Calculated properties

compound  symmetry  system  theory  remark  highest-frequency Γ mode without LO–TO splitting [cm⁻¹]
Be2Ge2P3As  C2  -  PBEsol  without LO-TO splitting  610
AsBOV  P4/nmm, #129  -  MACE-MPA-0 (machine-learned potential)  without LO-TO splitting  651
Pd7Tl  Fm-3m, #225  -  PBEsol  without LO-TO splitting  218
PbMg4Se2Te3  I-4m2  -  PET-OMat-S (machine-learned potential)  without LO-TO splitting  280
CSiW4  P4/mcc, #124  -  PET-MAD-S 1.6 (machine-learned potential)  without LO-TO splitting  586
LaCu6As2  P4/mmm  -  PET-OMAD-S (machine-learned potential)  without LO-TO splitting  238
C7H4NiO2S7  C2/c  at 2 GPa  r2SCAN+D3(BJ)  without LO-TO splitting  3152
Hg3S3Te4Zn4  R3m, #160  -  PET-OMat-S (machine-learned potential)  without LO-TO splitting  301
Pt7Si  Fm-3m, #225  -  PBEsol  without LO-TO splitting  214
CoMnNi4  Pmmm, #47  -  MEAM (force field)  without LO-TO splitting  309
PtAl5  P-3m1  -  MACE-MPA-0 (machine-learned potential)  without LO-TO splitting  303
CLu6N2  C2/m, #12  -  PBEsol  without LO-TO splitting  501
EuGaNi2  P63/mmc, #194  -  HSE06  without LO-TO splitting  253
Ag3Ga2Te6Tl  I-4, #82  -  PET-OMAD-S (machine-learned potential)  without LO-TO splitting  200
Cu5SnGe  P4/mmm  -  PET-OMat-S (machine-learned potential)  without LO-TO splitting  244
Cs3CuGe4  Pmmn  -  PBEsol  without LO-TO splitting  271